a (100)-oriented Y2Ni2Cu3 surface [#12] (t_film = 4.4 Å) was studied in HISS (remark: doubtful: it includes the strain energy of another functional's geometry), where its γ_surf equals 1.07 J/m2. a (11-20)-oriented ScHfN surface [#156] (t_film = 8.0 Å) was studied in optB88-vdW (remark: doubtful: it includes the strain energy of another functional's geometry), where its γ_surf equals 2.01 J/m2. a (0001)-oriented MgCu2Zn4 surface [#166] (t_film = 18.5 Å) was studied in r2SCAN+D3(BJ)-ATM, where its γ_surf equals 1.39 J/m2. Within HSE03, a (100)-oriented Ti4NbN4 surface [#87] (t_film = 10.0 Å) (remark: doubtful: it includes the strain energy of another functional's geometry) is found to have a γ_surf of 2.39 J/m2. Within PET-OMAD-S (machine-learned potential), a (010)-oriented Y2PtGa2 surface [#12] (t_film = 4.3 Å) is found to have a γ_surf of 1.39 J/m2. Within GGA-PBEsol, a (110)-oriented VB surface [#141] (t_film = 4.2 Å) is found to have a γ_surf of 3.74 J/m2. a (110)-oriented Rb3TaSe2Po2 surface [#42] (t_film = 21.2 Å) was studied in DFT-LDA (remark: doubtful: the cell isn't fully relaxed), where its γ_surf equals 0.25 J/m2. Within r²SCAN, a (001)-oriented Ti3MoRh surface [#63] (t_film = 6.6 Å) is found to have a γ_surf of 2.28 J/m2.